Simulation summary

bare anatase TiO2(101), reaction Ti* + MoF6(g) → [1 Mo in Ti's place, with 2 F adsorbed]* + TiF4(g) at a top Ti atom (originally bonded to 5 O), 1.55 nm² cell by r²SCAN+rVV10 (remark: not checked against measurements) -> ΔE of the conversion reaction -2.00 eV
Mo(NH2)I* → MoI* + NH2* on the Mo/N-terminated β-Mo2N(001) surface by optB88-vdW//rev-vdW-DF2 (remark: this method puts whole depositions too far uphill; the program warned about an electronic state) -> Δ_rE for separately adsorbed species 0.76 eV
indium gallium zinc oxide (P2/m, monoclinic), Co_Ga defect, Ga and Zn ordered in rows, charge +1, spin 3/2, about Cs symmetry, nucleus: In with 6 O at 2.15 to 2.31 Å, 3.68 Å from the atom with the most spin by DD-PBE0 on HSE06 geometries (remark: the ground state is unsure; the isotropic part lacks core polarization) -> ¹¹⁵In isotropic hyperfine constant 5.71 MHz, axial hyperfine parameter b for indium-115 (with A∥ = a + 2b) 0.24 MHz
a 6-atom Ag cluster on monolayer MoS2, unreacted with the surface by DFT (PBEsol) (remark: the same calculation in r2SCAN+rVV10 missed its lab check; the flat form isn't level) -> energy of the heaped or upright form less the flat-lying form -0.33 eV
the gas-phase reaction SiBr3N(CH3)2 → SiBr2N(CH3)2 + Br by a collision-limit estimate on CCSD(T)//PBE0-D3(BJ) with Lindemann falloff (remark: not checked against measurements) -> log10 of the upper limit to the rate constant in s⁻¹ at 300 °C in 100 Pa of N2 -17.2
solid Ti(C11H13N3)(NMe2)2 (C11H13N3 has SMILES CN(Cc1ccc[n-]1)Cc1ccc[n-]1), molecular P212121 phase with a 4-formula-unit primitive cell by PBE0-D4//rev-vdW-DF2 (remark: the same calculation in rev-vdW-DF2 missed its lab check on differences between like compounds) -> static sublimation energy without vibrational contributions 109.3 kJ/mol, sublimation enthalpy at 298 K from the static energy with a −2RT correction 104.4 kJ/mol, van der Waals (D4) contribution to the static-lattice sublimation energy 112.4 kJ/mol
layer of P adatoms on the Si-terminated (110) surface of Mo3Si, lateral cell area: 1.35 nm² by RPBE//rev-vdW-DF2 (remark: not checked against measurements) -> mean formation energy per adsorbate at 0.7 per nm², against PH3(g) and H2(g) -0.97 eV, mean formation energy per adsorbate at 3.0 per nm², against PH3(g) and H2(g) -0.97 eV, mean formation energy per adsorbate at 5.9 per nm², against PH3(g) and H2(g) -0.66 eV, mean formation energy per adsorbate at 8.9 per nm², against PH3(g) and H2(g) -0.55 eV, mean formation energy per adsorbate at 10.3 per nm², against PH3(g) and H2(g) -0.45 eV, mean formation energy per adsorbate at 11.8 per nm², against PH3(g) and H2(g) -0.34 eV
bare NiAl(110) surface, tetrakis(dimethylamido)hafnium adsorbed, cell footprint 0.92 nm², gas pressure set to 10 Pa by transition-state theory on r²SCAN+rVV10 (remark: not checked against measurements; crowded by its periodic images) -> lg θ_eq for molecular adsorption at 250 °C, with no reactions considered 0.0
monoclinic HfO2 (P21/c), interstitial B by r2SCAN meta-GGA -> Bader charge on B for defect charge state q = +3 2.40 e, Bader charge on B for defect charge state q = +1 1.12 e, Bader charge on B for defect charge state q = -1 0.04 e
amorphous Al2O3 with 7.2 OH per 100 Å² of surface, reaction O-H* + WCl5 → O-WCl4* + HCl at a full inhibitor layer of acetylacetone (enol) (bound by Hacac + OH* → C5H7O2* + H2O; 3.6 per nm²), less one molecule per cell,, cell footprint 1.11 nm², gas pressure set to 10 Pa by transition-state theory on optB88-vdW//r²SCAN+rVV10 (remark: not checked against measurements; a product has no bond to the surface, and might desorb; a surface atom is drawn up, over an unknown barrier; from a constrained structure, not a true saddle; one patch of a glass that a learned potential made; the slab has a lower form; the top may be a constrained point on the way into the layer; with estimated vibrations) -> common logarithm of the rate coefficient for the reverse process (per second) at 400 °C 2.8
H/Si(100)-(2×1) (1 ML, one H per dimer atom), Cl atom (bonded to Si of the surface; one of 2 alike) of reacted Cl2 (split into 2 × Cl (on Si)), adsorbate coverage of 0.85 per nm² by HSE06 ΔSCF on r²SCAN+rVV10 geometries (remark: not checked against measurements; other products may be lower) -> Cl 2p3/2 core-level shift with respect to Cl bound to another Cl in gaseous Cl2 -4.04 eV
an O vacancy in amorphous In-Ga-Zn oxide (In:Ga:Zn = 5:1:3) by HISS + transition-state theory with r²SCAN prefactors (remark: a learned potential made the glass; not checked against measurements) -> standard deviation across samples of the Arrhenius activation energy of defect diffusion, charge state +2, 100 to 400 °C 0.24 eV
amorphous In-Ga oxide (In:Ga = 3:1), Ga atom (neighbours O at 1.86, 1.91 and 1.97 Å; H at 1.54 Å; nearest metal In at 3.15 Å; 1.54 Å from the defect) at interstitial H (charge -1; as H on metal; nearest metals Ga at 1.5 Å, Ga at 3.0 Å, In at 3.0 Å, Ga at 3.1 Å and Ga at 3.2 Å) by r2SCAN meta-GGA (remark: such values missed their lab check; a learned potential made the glass; usually not the lowest form at this charge) -> quadrupole interaction constant C_Q of the ⁷¹Ga nucleus 29.9 MHz, quadrupolar asymmetry parameter η_Q 0.83
amorphous mixed oxide of indium, gallium and zinc in the atomic proportions 2:2:1, Ga atom (bonded to 4 O; 3.72 Å from the defect) at interstitial H (charge -1; as H on metal; nearest metals In at 1.8 Å, In at 2.1 Å, Ga at 3.3 Å, Zn at 3.4 Å and In at 3.6 Å) by r2SCAN meta-GGA (remark: such values missed their lab check; a learned potential made the glass; usually not the lowest form at this charge) -> quadrupole interaction constant C_Q of the ⁷¹Ga nucleus -13.3 MHz, quadrupolar asymmetry parameter η_Q 0.19
pristine GaN(10-10) after adsorption of 2.0 HCl/nm², reaction HCl(g) → HCl(surface, split or whole), A = 0.99 nm² per surface cell by RPBE//r²SCAN+rVV10 (remark: not checked against measurements) -> mean energy change of the reaction on going from zero to this coverage -2.67 eV, mean energy change of the reaction on going from 1.0 nm⁻² to this coverage -2.84 eV
surface reaction RhH(PF3)* → Rh(PF3)* + H* on the Si-terminated MnP-type RhSi(011) surface (axes b < a < c) by harmonic transition-state theory on optB88-vdW//rev-vdW-DF2 (remark: the same calculation in rev-vdW-DF2 missed its lab check on barriers) -> 200 °C forward rate constant, log10(k/s⁻¹) 5.9, 300 °C forward rate constant, log10(k/s⁻¹) 7.1, 400 °C forward rate constant, log10(k/s⁻¹) 8.0, log10 of the reverse rate constant in s⁻¹ at 300 °C, per site at unit coverages 8.2
the gas-phase ion-pair formation e⁻ + SiF(OH)2 → SiF(OH)⁺ + OH⁻ + e⁻ by PBE0-D3(BJ)//ωB97X-D3(BJ) (remark: not checked against measurements) -> thermodynamic threshold (T = 0 K) 11.59 eV
unmodified molybdenum (110), ordered monolayer of the phosphonic acid C10H6F17O3P (R-PO(OH)2 → RPO3* + H2, R = 1H,1H,2H,2H-perfluorodecyl), coverage 3.58 molecules nm⁻², 1 per surface cell by rev-vdW-DF2 -> number of gauche torsions along the tails, N_g 1 per cell, average number of bonds anchoring the adsorbate to the surface 5 per molecule, mean bond length between adsorbate O and surface Mo 2.25 Å
lone tungsten adatom on suspended monolayer 1H-MoSe2 with one oxygen dopant replacing an Se atom of the upper face by rev-vdW-DF2 on r²SCAN+rVV10 geometries (remark: the same calculation in r2SCAN+rVV10 missed its lab check; the top is a crossing of two electronic states) -> energy at the top of the pass-through barrier, relative to the atom far from the sheet -1.78 eV, relative energy of the pass-through transition state (zero: adatom on pristine sheet) -0.04 eV
gaseous CF3C≡CF⁻, doublet, anion of: tetrafluoropropyne by ωB97X-D3(BJ) -> lowest Hirshfeld spin population (N_α − N_β) on one C atom 0.05, maximum Hirshfeld atomic spin population for C 0.53
first intermediate in the aqueous cleavage of the Si-Si bond of SiH2(OH)-SiH2PH2 (a cluster model of phosphorus-doped silicon) by OH⁻, 3 further explicit waters, etchant at 1 mol/L, associative path; at this point: adduct by ωB97M-V/SMD//B3LYP-D4 -> Si-Si Wiberg bond order (bond to the leaving group) 0.89, intrinsic atomic orbital partial charge on the central silicon atom 0.90 e, intrinsic atomic orbital (IAO) charge of the departing silicon 0.27 e
disordered RuO2 layer on Ru(0001), with 3.8 OH per nm² (a model of ruthenium's native oxide), reaction Ru(tmm)(CO)3 → Ru(tmm)(CO)2* + CO (Ru(tmm)(CO)3 = tricarbonyl(trimethylenemethane)ruthenium) at a full inhibitor layer of (dimethylamino)trimethylsilane (bound by SiMe3(NMe2) + H* → SiC3H9* + C2H7N; 2.5 per nm²), less one molecule per cell,, slab cell with a surface area of 1.57 nm² by optB88-vdW//r²SCAN+rVV10 (remark: not checked against measurements; its electronic state is in doubt; one patch of a glass that a learned potential made) -> energy of the separated products relative to the separated reactants -0.65 eV
iridium, Si_Ir defect by RPBE (remark: the same calculation in PBEsol missed its lab check) -> isotropic elastic dipole (positive for lattice expansion) -3.6 eV
SiO2 (amorphous, surface OH: 4.1 nm⁻²), band of the Si-O stretch of OH bonded to Si (mixed with the motion of the slab's own bonds; 4 modes per cell) at the reacting site before the step O-H* + SiMe2(NMe2)2 → O-SiMe(NMe2)2* + CH4, A_cell = 1.5 nm² by rev-vdW-DF2 (remark: such values missed their lab check in r2SCAN+rVV10; one small patch, and a learned potential made the glass) -> intensity-weighted mean harmonic frequency 935 cm^-1
Ge(100)-(2×1), with one Br on each dimer atom, etch step (*Ge)2GeBr2 + HBr(g) → (*Ge)GeBr3 + *GeH (HBr breaking the Ge-Ge back bond; once the site has reacted with 1 Br2), 1.28 nm² cell by r²SCAN+rVV10 (remark: includes the strain of a crowded layer; one ligand starts as a bridge to another atom; other bonds change too) -> barrier ZPE correction (referenced to the adsorbed initial state) -0.06 eV, ZPE correction to E_TS (referenced to the separated reactants) -0.04 eV, ZPE correction to the reaction energy (separated reactants → product) 0.02 eV
isolated neutral Fe–Zr diatomic system, lowest state found, referenced to the free atoms by scalar-relativistic PBE0 (remark: not checked against measurements) -> interatomic potential energy U(r) at r = 0.6 Å 943.9 eV, interatomic potential energy U(r) at r = 0.7 Å 525.5 eV, interatomic potential energy U(r) at r = 0.8 Å 288.7 eV, interatomic potential energy U(r) at r = 0.9 Å 162.8 eV, interatomic potential energy U(r) at r = 1 Å 93.56 eV, interatomic potential energy U(r) at r = 1.1 Å 53.65 eV
Pca2₁ Hf0.5Zr0.5O2 with 6.25% Al on cation sites, compensated by vacancies on 1.56% of O sites, epitaxially strained to the (001) plane of the polar phase at -3% biaxial strain, in its own lowest-energy orientation, single Hf15Zr15Al2O63 SQS by DFT (PBEsol) (remark: not checked against measurements) -> shortest pseudocubic lattice parameter 4.864 Å, intermediate edge length of the pseudocubic cell 5.073 Å, largest of the three pseudocubic cell lengths 5.287 Å
fourth transition state in the aqueous cleavage of the Si-O bond of SiF3-OSi(OH)3 (a cluster model of SiO2) by OH⁻ with N(CH3)4⁺, 3 further explicit waters, etchant at 1 mol/L, its parts already together, associative path; at this point: Si-O breaks by B3LYP-D4/C-PCM (remark: the vibrations don't confirm a saddle) -> length of the Si–O bond to the leaving group 2.529 Å, magnitude of the imaginary wavenumber 25 cm^-1
fcc Cu(111) capped with an ordered single layer of H at one atom per primitive surface unit cell, (1×1) slab by LAK + Boltzmann transport (remark: the same calculation in r2SCAN missed its lab check; the layer's order was imposed; the layer has no moiré or disorder to scatter from) -> drift-momentum loss fraction 1 − p on electron scattering (specular = 0) 0.203, resistivity increase due to surface scattering times film thickness, per surface, for thick films 2.38 μΩ cm nm
regular Hf-O bond near the a-HfO2/a-In3GaZn2O8 interface, 1.7 Å into the amorphous HfO2 from interface 1, total charge 0, reaction: among the atoms of Hf-O + H2, a step that breaks Zn-O and H-H and forms In-H, Zn-O and O-H by HISS (remark: one path at one site in one model; not checked against measurements) -> initial-state energy on the reaction path, measured from the bare neutral site and isolated H2 0.26 eV, formation energy of the final state from the neutral site and gas-phase H2 0.02 eV
rock-salt YBi (Fm-3m), r2SCAN structure by r²SCAN + Boltzmann transport with a constant relaxation time (remark: this method missed its lab check on Hall coefficients for a constant mean free path; without dispersion, so weakly bound layers or chains may lie too far apart; the mean Hall coefficient's sign depends on the scattering that is assumed) -> weak-field ordinary Hall coefficient at 295 K 18.2 ×10⁻¹⁰ m³/C
Ti_Si substitutional defect at the (112) symmetric [1-10]-tilt grain boundary in C11b WSi2, one solute per 0.82 nm² of boundary area by RPBE (remark: not checked against measurements) -> Rice-Wang embrittlement energy per solute atom, signed negative for embrittlers and positive for cohesion enhancers, solute not redistributed after cleavage 0.65 eV